First-principles data

We ran r2SCAN+rVV10 with HSE06 band edges on a C-site vacancy in orthorhombic ruthenium tetracarbonyl (Ibam, no. 72) (Wyckoff position 8j (0.26, 0.94, 0), chemical potential limit giving the lowest defect formation energy) and found that its formation energy in the +2 charge state with the Fermi level at the valence band maximum is 2.32 eV, its formation energy in the +1 charge state with the Fermi level at the valence band maximum is 1.53 eV, its formation energy in the 0 charge state with the Fermi level at the valence band maximum is 1.37 eV, its formation energy in the -1 charge state with the Fermi level at the valence band maximum is 2.54 eV and its formation energy in the -2 charge state with the Fermi level at the valence band maximum is 4.48 eV.

When the (11-20) surface plane of rhombohedral C12H24INaO6 (R-3, no. 148) (outermost layer half a layer of H6C2, subsurface C, from the bulk band edges) is calculated with r2SCAN+rVV10, the CBM depth below vacuum is -0.44 eV.

We ran HSE06 on the As–As complex (As(Ge)–As(Ge)) in argutite (germanium dioxide) and found that its binding energy Eb (As(Ge)^+1 + As(Ge)^+1 → (As(Ge)-As(Ge))^+2, positive if bound) is -0.33 eV and its binding energy Eb (As(Ge)^-1 + As(Ge)^+1 → (As(Ge)-As(Ge))^0, positive if bound) is 0.65 eV.

When rhombohedral Bi2 Pb1 S2 Se2 (R-3m, no. 166) is calculated with r2SCAN+rVV10, the E_vac − E_CBM (monolayer) is 4.97 eV, the layer thickness between outermost atomic planes is 10.28 Å, the layer strain upon isolation from the bulk is -0.3 %, the layer-to-layer distance in the crystal is 13.08 Å and the d_min (interlayer, atom to atom) is 3.70 Å.

We ran r2SCAN with HSE06 band edges on La on Sr's site in SrCa4O5 (C2/m) (in the growth that favours it most) (remark: further charges may be stable) and found that its formation energy in the +1 charge state with the Fermi level at the valence band maximum is -3.95 eV.

When the (112) surface of Ag3In(PO4)2 (C2/m) (ending in O over O, O and O) is calculated with r2SCAN, the calculated band gap at the surface is 1.77 eV.

When the (110) surface of Sr6ScRu2O12 (C2/m) (ending in half a plane of O over Sr) is calculated with r2SCAN, the WF is 3.00 eV.

When a Zn-site vacancy in monoclinic MgZn2Se3 (magnesium zinc selenide) (Cc, no. 9) (4a (0.0, 0.25, 0.5)) is calculated with r2SCAN with HSE06 band edges, the unpaired electron number in the q = +2 state is 0.00, the unpaired electron number in the q = -1 state is 1 and the unpaired electron number in the q = -2 state is 0.00.